Calculated properties

DFT-LDA predicts that a neutral Sb vacancy in Y5Au2Sb (I4/mcm) (32-atom cell, from the pure elements) (remark: doubtful: it includes the strain energy of another functional's geometry) has a defect formation enthalpy ΔH_f of 3.97 eV.

HSE06 hybrid DFT predicts that the neutral O interstitial in hexagonal SrIn₅ (P6/mmm, No. 191) (36-atom cell) (remark: doubtful) has an electronic density of states near the Fermi level (within about 0.4 eV) of 0.427 states/eV per atom.

HSE06 hybrid DFT gives Ti3Mo3Ge2Si (P-62m) a calculated band-gap energy of 0.00 eV.

DFT (PBEsol) gives monoclinic Ni₄Co₄Si₃Ge (Pm, No. 6) a volume per atom of 10.6 Å³ per atom.

optB88-vdW gives tetragonal LaPt₂ZnSi (P4/nmm, No. 129) an electronic density of states near the Fermi level (within about 0.4 eV) of 0.670 states/eV per atom.

optB88-vdW predicts that neutral Ni on the In site in cubic Ni₄AuIn (F4̄3m, No. 216) (24-atom cell, from the pure elements) (remark: not the ground state; doubtful: it includes the strain energy of another functional's geometry) has a defect formation enthalpy ΔH_f of 0.44 eV.

r²SCAN+D3(BJ)-ATM+SOC predicts that a sheet of Sb2SeTe2 (P2/m) (1 layer) (remark: doubtful: it includes the strain energy of another functional's geometry) has a ΔH_f of -0.10 eV/atom.

DFT (PBEsol) gives orthorhombic RbSrCl₃ (Pnma, No. 62) a volume per atom of 32.5 Å³ per atom.

HSE06 hybrid DFT predicts that a (001) film of BaY3Ru (about 13 Å thick (on the ordered crystal's own axes), with La for the outermost Ba) has an electronic density of states near the Fermi level (within about 0.2 eV) of 0.650 states/eV per atom, a spin polarization around the Fermi energy of 31.71 % and a highest spin moment of any atom of 0.699 Bohr magnetons.

DFT-LDA predicts that the neutral Li interstitial in trigonal RbIrPoO₆ (P312, No. 149) (27-atom cell, from the pure elements) (remark: doubtful: it includes the strain energy of another functional's geometry) has a defect formation enthalpy ΔH_f of -2.45 eV.

HSE06 hybrid DFT predicts that an In dopant on a Ti site in NiAs-type titanium monoselenide (1 in 18) has a substitution energy E_sub of 3.35 eV.

HISS gives the (112̄0) surface plane of rhombohedral BaVF₆ (R3̄m, No. 166) (7.4 Å film) (remark: doubtful: it includes the strain energy of another functional's geometry) a surface formation energy of 0.19 J m-2.

SOGGA11 predicts that the neutral O interstitial in cubic ScCoPdZn (F4̄3m, No. 216) (32-atom cell, from the pure elements) (remark: doubtful: it includes the strain energy of another functional's geometry) has a defect formation enthalpy ΔH_f of -1.04 eV.

r²SCAN+rVV10 predicts that a 2D form of monoclinic TaGaOCl₄ (C2, No. 5) (1 layer) has a ΔH_f of -1.66 eV/atom.

MVS predicts that the (110) surface of NbNi2Al (P4/mmm) (17.6 Å film) has a vacuum work function of 4.41 eV.

PBEsol+SOC gives Ru substituting for Si (site 1 of 3) in Mg9Si5 (P63/m) (1 in 10) an electronic density of states near the Fermi level (within about 0.4 eV) of 0.333 states/eV per atom.

vdW-DF-cx predicts that a S dopant on a N site (site 4 of 4) in orthorhombic Ti₅VN₃ (Cmmm, No. 65) (1 in 12) (remark: doubtful: it includes the strain energy of another functional's geometry) has a substitution energy E_sub of 2.59 eV.

r²SCAN+D3(BJ) predicts that trigonal VBr₂ (vanadium(II) bromide) (P3̄m1, No. 164) (remark: not the ground state) has a highest spin moment of any atom of 2.719 Bohr magnetons.

r2SCAN meta-GGA gives P substituting for O (6-fold site) in Ba2SrRuO6 (I4/m) (1 in 24) (remark: not the ground state) an electronic density of states near the Fermi level (within about 0.4 eV) of 0.289 states/eV per atom, a spin polarization around the Fermi energy of 91.35 %, a total spin moment per cell of 7 Bohr magnetons and a highest spin moment of any atom of 1.257 Bohr magnetons.

B3LYP gives a neutral Na vacancy defect in rhombohedral NaAgF₆ (R3̄, No. 148) (32-atom cell) a calculated largest spacing between adjacent energy levels near the Fermi level of 2.797 eV, a calculated E_gap (HOMO-LUMO) of 0.000 eV, a total spin moment per cell of 1 Bohr magnetons and a highest spin moment of any atom of 0.119 Bohr magnetons.

r²SCAN+rVV10 predicts that a neutral Sn vacancy in PdSnSe3 (C2/m) (30-atom cell) has a highest spin moment of any atom of 0.476 Bohr magnetons.

rev-vdW-DF2 predicts that monoclinic PdTa₂S₄TeSe (Cm, No. 8) has an electronic density of states near the Fermi level (within about 0.4 eV) of 0.172 states/eV per atom and a mixing enthalpy with respect to C2/m PdTa₂S₄Se₂ and C2/m PdTa₂S₄Te₂ of 0.407 meV atom⁻¹.

r2SCAN meta-GGA predicts that a Bi dopant on a Sb site in tetragonal Sc₂SbO₂ (I4/mmm, No. 139) (1 in 5) has a substitution energy E_sub of 0.16 eV.

r2SCAN meta-GGA gives tetragonal YRu₂GeP (I4mm, No. 107) a cell length a of 4.125 Å and a c-axis lattice parameter of 9.730 Å.